Q: What does ωB97M-V//r2SCAN+rVV10 give for the etch step *Ga + *OH + HBr(g) → *Ga-Br + H2O(g) (HBr turning OH into H2O) on GaN(0001) with OH (θ = 0.75) and H2O (θ = 0.25) coadsorbed on separate surface Ga atoms (1.05 nm² slab cell) (remark: not checked against measurements; other bonds change too; the polar slab has an unscreened field; the surface is metastable, as it has a lower form)?
A: The reaction energy (from the separated reactants to the separated products) is -0.49 eV and the reaction energy (from the separated reactants to the adsorbed products, before desorption) is -0.59 eV.

Q: What does RPBE//rev-vdW-DF2 give for the reaction TiF4* + SiH3* → TiF3* + SiH3F* on Si/Ti-terminated C54-TiSi2(131) (axes a < b < c) (remark: this method puts whole depositions too far uphill)?
A: The reaction energy (each species adsorbed separately) is 0.17 eV.

Task: estimate the r2SCAN on r2SCAN+rVV10 geometries result for the reaction Nb-O + HF → Nb-F + H-O of one molecule with one Nb-O bond in amorphous-phase Nb2O5 (mean of representative bonds, n = 3) (remark: the same calculation in r2SCAN+rVV10 missed its lab check on reaction energies; a learned potential made the glass; the search is unsure in glasses with a metal; many such bonds gave no path; at some sites the attacked bond doesn't fully break).
Answer: reaction energy (from the free gas and the empty glass, negative if favourable) -0.30 eV

Q: What does optB88-vdW//rev-vdW-DF2 give for CHCF2* → CCF2* + H* on Rh(100) (remark: not checked against measurements)?
A: The reaction energy (each species adsorbed separately) is -0.34 eV.

Task: estimate the rev-vdW-DF2 result for the reaction CCO* → CO* + C* on Mo(321) precovered with 18.9 O per nm² (1.11 nm² cell) (remark: not checked against measurements; the surface itself rearranges; the layer rearranges into a lower form than its reference; an adsorbed state may be short-lived; the layer rearranges into a higher form than its reference, and a lower one may exist; the layer has a lower arrangement that the search missed; may include a further rebuilding of the surface).
Answer: reaction energy (each species adsorbed separately) -2.17 eV

Task: estimate the PBE0-D3(BJ) on r2SCAN+rVV10 geometries result for the reaction Zn-O + HCl → Zn-Cl + H-O of one molecule with one Zn-O bond in amorphous-phase InGaZnO4 (mean of representative bonds, n = 3) (remark: the same calculation in r2SCAN+rVV10 missed its lab check on reaction energies; a learned potential made the glass; the search is unsure in glasses with a metal; many such bonds gave no path; at some sites the attacked bond doesn't fully break; at some sites it includes a lasting rearrangement of the glass).
Answer: reaction energy (from the free gas and the empty glass, negative if favourable) 0.64 eV

Task: estimate the rev-vdW-DF2 result for the reaction CHCHCCHCO* → CHCHCCH* + CO* on Ir(100) (remark: not checked against measurements).
Answer: reaction energy (each species adsorbed separately) -0.98 eV

Task: estimate the optB88-vdW//rev-vdW-DF2 result for the reaction Hf(cyclo[CCHCHCHCH])(N(CH3)2)3* → Hf(N(CH3)2)3* + cyclo[CCHCHCHCH]* on Si-terminated HfSi(210) (axes b < c < a) (remark: this method puts whole depositions too far uphill; an adsorbate's ring lies on the surface, and has nearly left its metal).
Answer: reaction energy (each species adsorbed separately) -0.33 eV

Q: What does rev-vdW-DF2 on r2SCAN+rVV10 geometries give for the reaction Si-O + H2S → Si-SH + H-O of one molecule with one Si-O bond in borophosphosilicate glass with three B and two P to 14 Si (modelled as Si28B6P4O75) (lowest found in a search over such bonds) (remark: the same calculation in r2SCAN+rVV10 missed its lab check on reaction energies; the glass is a bond-switching model)?
A: The reaction energy (from the free gas and the empty glass, negative if favourable) is 0.15 eV.

Q: What does RPBE//rev-vdW-DF2 give for CH3OH* → CH3O* + H* on Ru(0001) precovered with 0.6 cymene nm⁻² (1.59 nm² cell, cymene: p-cymene) (remark: not checked against measurements)?
A: The reaction energy (each species adsorbed separately) is -0.41 eV.

Q: What does RPBE//rev-vdW-DF2 give for the reaction WOF4* + Si* → WOF3* + SiF* on Si-terminated tetragonal WSi2(112) precovered with 12.9 O per nm² (slab cell with a surface area of 1.24 nm²) (remark: this method puts whole depositions too far uphill; the surface itself rearranges; it may split as it lands; the layer rearranges into a higher form than its reference, and a lower one may exist; may include a further rebuilding of the surface)?
A: The reaction energy (each species adsorbed separately) is 0.84 eV.

Task: estimate the rev-vdW-DF2 result for the reaction Me-amd* → CH3NC(CH3)NCH2* + H* on Co(0001) (Me-amd: N,N'-dimethylacetamidinate) (remark: not checked against measurements).
Answer: reaction energy (each species adsorbed separately) -0.08 eV

Q: What does rev-vdW-DF2 give for the reaction Al(N(CH3)2)2* → Al(N(CH3)2)* + N(CH3)2* on Al/Cu-terminated η2-CuAl(001) (axes b < c < a) (remark: this method puts whole depositions too far uphill)?
A: The reaction energy (each species adsorbed separately) is 0.45 eV.

Task: estimate the r2SCAN+rVV10//rev-vdW-DF2 result for Al(Me-amd)(a) → Al(a) + Me-amd(a) on Al,Ru-terminated RuAl(110) (Me-amd: N,N'-dimethylacetamidinate) (remark: this method puts whole depositions too far uphill; the slab's lower magnetic state isn't used).
Answer: reaction energy (each species adsorbed separately) 0.32 eV

Task: estimate the optB88-vdW//rev-vdW-DF2 result for the reaction O2* → 2 O* on Si-terminated ZrSi2(021) (axes c < a < b) (remark: not checked against measurements).
Answer: reaction energy (each species adsorbed separately) -5.07 eV

Task: estimate the r2SCAN+rVV10 result for the reaction Ga-O + H2 → Ga-H + H-O of one molecule with one Ga-O bond in amorphous-phase Ga2O3 (lowest among the bonds of this kind examined) (remark: this method missed its lab check on reaction energies; a learned potential made the glass; the search is unsure in glasses with a metal; reducing the cations instead may be far more favourable; the attacked bond doesn't fully break).
Answer: reaction energy (from the free gas and the empty glass, negative if favourable) -0.66 eV

Q: What does r2SCAN+rVV10//rev-vdW-DF2 give for the elementary step CoCl2* → CoCl* + Cl* on CoSi(100) (Co/Si termination, CH3 precoverage 6.8 nm⁻²) (slab cell with a surface area of 1.17 nm²) (remark: this method puts whole depositions too far uphill; the layer rearranges into a higher form than its reference, and a lower one may exist; the energy of spin polarization is rev-vdW-DF2's; the slab's lower magnetic state isn't used)?
A: The reaction energy (each species adsorbed separately) is -0.26 eV.

Task: estimate the RPBE//r2SCAN+rVV10 result for the reaction Ga(C2H5)3(g) + NH2* → NH(Ga(C2H5)2)* + C2H6(g) (exchange with a surface group; the two bonds swap partners) at a surface In atom on otherwise H-covered InN(0001) (H on three top atoms in four, a neighbouring In bears H, 1.30 nm² cell) (remark: not checked against measurements; the surface rearranged as it relaxed).
Answer: reaction energy (from the separated reactants to the separated products) -0.20 eV, reaction energy (from the separated reactants to the adsorbed products, before desorption) -0.03 eV and desorption energy of the gaseous product -0.17 eV

Task: estimate the r2SCAN+rVV10 result for the reaction Si-O + H2 → Si-H + H-O of one molecule with one Si-O bond in amorphous-phase Hf2Si2O5N2 (attack on Si bonded to 2 O and 2 N at one representative 1.66 Å bond, displacing O bonded to 1 Si and 2 Hf at 92° and 97° to the breaking bond) (remark: this method missed its lab check on reaction energies; a learned potential made the glass; other bonds change too; the search is unsure in glasses with a metal).
Answer: reaction energy (from the free gas and the empty glass, negative if favourable) 1.82 eV

Q: What does HSE06-D3(BJ)//r2SCAN+rVV10 give for the reaction MoO2Cl* → MoO2* + Cl* (further dissociation; following MoO2Cl2 → MoO2Cl* + Cl*; the grafted Mo is bonded to one Si of the surface) on bare Si(100) showing the p(2×2) buckled-dimer structure (in-plane supercell area 1.18 nm²) (remark: not checked against measurements; its electronic state is in doubt)?
A: The reaction energy (to the product, at the best site found) is -0.22 eV.

Q: What does RPBE//rev-vdW-DF2 give for the surface reaction cyclo[CCHCHCHCH]* → CHCHCHCCH* over the Co/Si-terminated (110) plane of CoSi2 (remark: not checked against measurements)?
A: The reaction energy (each species adsorbed separately) is -0.25 eV.

Q: What does optB88-vdW//rev-vdW-DF2 give for the elementary step CuI* → Cu* + I* on the Al-terminated θ-CuAl2(001) surface pre-covered with 3.4 CH3CH(CH2)CH3 per nm² (slab cell with a surface area of 1.46 nm²) (remark: this method puts whole depositions too far uphill; the surface itself rearranges)?
A: The reaction energy (each species adsorbed separately) is -0.38 eV.

Task: estimate the rev-vdW-DF2//r2SCAN+rVV10 result for the ligand transfer F* + HBr → Br* + HF, which hands Br to a top Ga atom (originally bonded to 5 F) on GaF3(01-12) at its fivefold site (2.01 nm² slab cell) (remark: not checked against measurements).
Answer: reaction energy (from the separated reactants to the separated products) -0.26 eV, reaction energy (from the separated reactants to the adsorbed products, before desorption) -1.45 eV and desorption energy of the gaseous product 1.19 eV

Q: What does optB88-vdW//rev-vdW-DF2 give for SiH3Cl* dissociation to SiH3* + Cl* on the Ni/Si termination of NiSi(111), Cl-precovered at 6.9 nm⁻² (slab cell with a surface area of 1.16 nm²) (remark: not checked against measurements; the layer rearranges into a higher form than its reference, and a lower one may exist)?
A: The reaction energy (each species adsorbed separately) is 0.05 eV.

Task: estimate the rev-vdW-DF2 result for C2H5* dissociation to CH3CH* + H* on the HfN(100) surface exposing both Hf and N (remark: not checked against measurements).
Answer: reaction energy (each species adsorbed separately) 0.85 eV

Task: estimate the optB88-vdW//rev-vdW-DF2 result for the reaction TiCp2* + H* → Ti(Cp)* + CpH* on Si-terminated TiSi(210) (axes b < c < a) (remark: this method puts whole depositions too far uphill; the surface itself rearranges).
Answer: reaction energy (each species adsorbed separately) 0.49 eV

Q: What does RPBE//rev-vdW-DF2 give for H2* → 2 H* on Al/Co-terminated CoAl(110) at 7.7 CH3 nm⁻² precoverage (slab cell with a surface area of 0.91 nm²) (remark: not checked against measurements; it may split as it lands)?
A: The reaction energy (each species adsorbed separately) is -0.63 eV.

Task: estimate the rev-vdW-DF2//r2SCAN+rVV10 result for the etch step (*Ge)2(*GeH)GeH + Br(g) → (*Ge)2(*GeH)Ge• + HBr(g) (Br• taking H) on (2×1)-reconstructed Ge(100) surface with each dimer atom capped by a single H (A_cell = 1.28 nm²) (remark: not checked against measurements; the path is probably at a poor site; without the halogen atom's spin-orbit coupling).
Answer: reaction energy (from the separated reactants to the separated products) -0.92 eV and reaction energy (from the separated reactants to the adsorbed products, before desorption) -1.21 eV

Q: What does r2SCAN+rVV10 give for the reaction Si-CH3 + CH3OH → Si-OCH3 + CH4 of one molecule with one Si-CH3 bond in Si22C22O33H66 supercell representing low-k OSG (SiCOH) with one terminal methyl per Si (mean of representative bonds, n = 3) (remark: this method missed its lab check on reaction energies; the glass is a bond-switching model)?
A: The reaction energy (from the free gas and the empty glass, with the by-product removed to the gas, negative if favourable) is -1.26 eV.

Task: estimate the rev-vdW-DF2 result for cyclo[CH(SiH)CHCHCHCH]* ⟶ cyclo[CH(Si)CHCHCHCH]* + H* on Mo5Si3(110) with Si termination (remark: not checked against measurements).
Answer: reaction energy (each species adsorbed separately) -0.21 eV

Q: What does rev-vdW-DF2//r2SCAN+rVV10 give for the etch step (*O)2TiF2 + HF(g) + H2O(g) → (*O)TiF3 + *OH + H2O(g) (HF breaking the Ti-O back bond, with H2O as the proton's relay; once the site has reacted with 1 HF; Ti in place of the reacting Si atom; the site also has a dative bond to *OH) on α-cristobalite SiO2(101) surface with 4.9 single silanols/nm² (A_cell = 1.63 nm²) (remark: not checked against measurements; the path runs on past a lower adduct)?
A: The reaction energy (from the separated reactants to the separated products) is -0.39 eV, the reaction energy (from the separated reactants to the adsorbed products, before desorption) is -0.83 eV and the desorption energy of the gaseous product is 0.45 eV.

Task: estimate the RPBE//rev-vdW-DF2 result for CHNH2* → CNH2* + H* on Pt(111) (remark: not checked against measurements).
Answer: reaction energy (each species adsorbed separately) -0.50 eV